Computed values

Na3LiMn2Br4Cl4 (Pm) was studied in r2SCANh (remark: doubtful: it includes the strain energy of another functional's geometry), where its energy of mixing from Li2MnBr2Cl2 and Na2MnBr2Cl2 in the Pmm2 structure equals 3.378 meV/atom.